Simulation summary

clean (-111)-oriented monoclinic ZrO<sub>2</sub> surface, Cl atom (in Cl2Hf; bonded to Hf) of the adsorbed product of the step HfCl3* → HfCl2* + Cl* (earlier: HfCl4 dissociates at its bond to Cl), coverage 0.75 per nm² | HSE06 ΔSCF on r2SCAN+rVV10 geometries (remark: not checked against measurements; the product may have lower forms) | ΔE<sub>B</sub>(Cl 2p3/2) relative to Hf-bonded Cl in HfCl<sub>4</sub> gas -2.10 eV
monoclinic InAl<sub>7</sub>N<sub>8</sub> [Cm], B<sub>i</sub>, an ordered alloy | DD-RSH-CAM (remark: a lower state may be missing; this method missed its lab check) | (3+/2+) CTL above the VBM 2.94 eV | (3+/2+) CTL below the CBM 2.28 eV | (2+/+) CTL above the VBM 3.37 eV | (2+/+) CTL below the CBM 1.86 eV | (+/0) CTL above the VBM 4.23 eV | (+/0) CTL below the CBM 1.00 eV
atomic Br adsorbed on Si(100)-(2×1), with one Cl on each dimer atom, coverage 0.85 per nm² | r2SCAN+rVV10 (remark: a bond of the surface opens) | E<sub>def</sub>,surf 2.13 eV | adsorbate-surface interaction energy relative to the deformed fragments -3.14 eV | nonlocal vdW term of the adsorption energy -0.24 eV | ΔZPVE upon adsorption 0.02 eV | highest harmonic vibrational frequency of the adsorbate 437 cm^-1
anatase TiO2 with 2 Al for Ti and 1 O vacancy in 24 formula units, lowest arrangement found, stress-free, space group P2/m | r2SCAN+rVV10 (remark: not checked against measurements) | O weight at the valence band maximum (VBM) 0.97 | normalized projection of the CBM onto Ti atoms 0.97
reaction Ni(dmap)2* → Ni(CH3N(CH3)CH2C(CH3)O)(dmap)* + H* on Al/Ni-terminated NiAl(110), dmap: 1-dimethylamino-2-propoxide | r2SCAN+rVV10//rev-vdW-DF2 (remark: the same calculation in rev-vdW-DF2 missed its lab check) | activation energy from the adsorbed reactant 1.27 eV | energy of the activated complex relative to the reactant in the gas phase -1.22 eV
SiH/HfSi(210) (Si termination, lattice parameters b < c < a) | r2SCAN+rVV10//rev-vdW-DF2 (remark: the same calculation in rev-vdW-DF2 missed its lab check) | E<sub>form</sub> using SiH<sub>4</sub> gas and H<sub>2</sub> gas as references -0.10 eV
a-InGaZnO<sub>4</sub> (cooling rate 270 K/ps), Zn atom (bonded to 4 O; 3.91 Å from the defect) at an O vacancy (charge +2; the missing O was bonded to 1 In and 2 Ga; nearest metals Ga at 1.6 Å, Ga at 2.1 Å, In at 2.3 Å, In at 3.3 Å and Zn at 3.6 Å) | r²SCAN (remark: such values missed their lab check; a learned potential made the glass; includes a lasting rearrangement of the glass; the sign means little, as η is near 1) | ⁶⁷Zn NMR quadrupolar coupling parameter C_Q 32.5 MHz | EFG asymmetry parameter η 0.90
gas-phase reaction Hf(OH)(OMe)3 → Hf(OMe)3 + OH | ωB97M-V//PBE0-D3(BJ) (remark: not checked against measurements) | bond-breaking enthalpy at 298 K 537.9 kJ/mol | reaction free energy at 298 K and 1 bar 491 kJ/mol | reaction free energy at 500 K and 1 bar 457 kJ/mol | reaction free energy at 700 K and 1 bar 423 kJ/mol
a-Ta<sub>2</sub>O<sub>5</sub> with a surface OH coverage of 4.7 per nm², reaction O-H* + MoOCl4 → O-MoOCl3* + HCl, 1.27 nm² cell | optB88-vdW//r2SCAN+rVV10 (remark: r2SCAN+rVV10 missed its lab check on barriers; a lower path may exist; a proton moves first, over the path's highest saddle; includes a surface proton's move; one patch of a glass that a learned potential made; other bonds change too; the slab has a lower form) | barrier height measured from the adsorbed state 0.25 eV
unsupported ultrathin film of alpha-phase Al<sub>2</sub>O<sub>3</sub> (corundum, R-3c) consisting of 5 cation layers parallel to (0001), indexed on a 4.8 × 4.8 × 13.0 Å cell, bare | r2SCAN+rVV10 (remark: the same calculation in HSE06 missed its lab check; the k-mesh can miss a band edge) | ionization energy (IE) from the bulk VBM to the mean vacuum level of the two faces 6.81 eV
Pu2C3-type La<sub>2</sub>C<sub>3</sub>, r2SCAN structure | r²SCAN | G/A (ballistic) across (001) 0.163 ×10¹⁵ S/m² | G/A (ballistic) across (110) 0.163 ×10¹⁵ S/m² | G/A (ballistic) across (111) 0.164 ×10¹⁵ S/m²
the gas-phase ligand exchange TaF5 + Si2H6 → TaHF4 + SiH3SiH2F | ωB97M-V//ωB97X-D3(BJ) (remark: not checked against measurements) | ΔH<sub>rxn</sub> at 298 K 52.9 kJ/mol | molar Gibbs energy change on reaction at 100 °C and a pressure of 1 bar 42.9 kJ/mol | molar Gibbs energy change on reaction at 200 °C and a pressure of 1 bar 40.4 kJ/mol | molar Gibbs energy change on reaction at 300 °C and a pressure of 1 bar 37.8 kJ/mol | molar Gibbs energy change on reaction at 400 °C and a pressure of 1 bar 35.3 kJ/mol